Simulation summary

formula, system, theory, remark, result
an O vacancy near the interface of amorphous SiO2 on amorphous InGaZnO4, 0.7 Å into the amorphous InGaZnO4 from interface 2, HISS, one site in one model; one charge is only metastable; the same calculation in HSE06 missed its lab check, transition level above valence band of amorphous InGaZnO4 (0/-1) 5.07 eV
C_O with added H near the a-Al2O3/a-InGaZnO4 interface, "in the amorphous InGaZnO4, 0.1 Å away from interface 2", TASK, one site in one model; a metastable level in HSE06; the passivant doesn't stay bonded at the defect; an unsure charge correction; its depth differs with its charge; the same calculation in HSE06 missed its lab check, transition level above valence band of amorphous InGaZnO4 (+2/+1) 1.46 eV